Simulation summary

3C-silicon carbide by PBE => energy relative to the R3m phase 0.47 meV atom⁻¹